formula, symmetry, functional, remark, bulk/shear modulus ratio, longitudinal elastic wave velocity (vl) [km/s], transverse speed of sound [km/s], mean sound velocity vm [km/s], TD [K], "κL,min [W/(m·K)]"
CaIr4Bi12, Im-3, r2SCAN+rVV10, "metallic, and in good metals electrons carry most of the heat", 2.19, 3.44, 1.83, 2.05, 203, 0.44
IrPt₂Cu, Cmmm, r2SCAN, "metallic, and in good metals electrons carry most of the heat", 2.24, 4.81, 2.54, 2.84, 350, 0.94
Ba₄CaTe₅, R-3m, r2SCAN+rVV10, -, 1.74, 3.46, 1.97, 2.19, 190, 0.35
KInF4, Pnma, r2SCAN, -, 1.69, 3.84, 2.21, 2.45, 285, 0.70
Ho₅CoSb₂, Pnma, r2SCAN+rVV10, "metallic, and in good metals electrons carry most of the heat", 1.71, 3.60, 2.06, 2.29, 233, 0.50
Y₂Co₅B₄, Fmmm, r2SCAN, "metallic, and in good metals electrons carry most of the heat", 1.78, 6.95, 3.94, 4.38, 583, 1.6
EuMoO₄F, P2₁/c, r2SCAN, -, 2.27, 4.84, 2.55, 2.85, 348, 0.93
ZnMnSnS₄, Imma, r2SCAN, -, 2.23, 5.29, 2.81, 3.14, 341, 0.81
Ca₄Cu₃Si, Pmm2, r2SCAN, "metallic, and in good metals electrons carry most of the heat", 1.87, 4.75, 2.65, 2.95, 305, 0.67
SrAgIn₆, P4/mmm, r2SCAN, "metallic, and in good metals electrons carry most of the heat", 3.39, 3.07, 1.41, 1.59, 158, 0.36
ZrRuAl₅, P4/mmm, r2SCAN, "metallic, and in good metals electrons carry most of the heat", 1.55, 7.01, 4.13, 4.57, 531, 1.3
Sr₃Mn₂NbO₉, P-3m1, r2SCAN+U, -, 1.62, 7.48, 4.36, 4.83, 629, 1.7
LaFeNi, Imma, r2SCAN, "metallic, and in good metals electrons carry most of the heat", 3.21, 3.90, 1.83, 2.06, 236, 0.63
Ca₁₁Re₄O₂₄, I4₁, r2SCAN, -, 2.10, 5.57, 3.00, 3.35, 428, 1.2
Zr2TaPt, P4/mmm, r2SCAN, "metallic, and in good metals electrons carry most of the heat", 4.37, 4.15, 1.74, 1.96, 218, 0.59
Yb₂CuGe₆, C2/m, r2SCAN, "metallic, and in good metals electrons carry most of the heat", 1.40, 4.29, 2.60, 2.87, 318, 0.73